DFT results

[ωB97M-V//PBE0-D3(BJ)] gas-phase reaction Ag(iPr-amd) + H2O → Ag(OH) + HiPr-amd, iPr-amd: N,N'-diisopropylacetamidinato (remark: not checked against measurements; the saddle lies below the separated products; the reactants first form a complex; the barrier from the reactants' complex may be much higher): ΔG‡ (500 K, 1 bar), one step, relative to separated reactants = 20 kJ mol⁻¹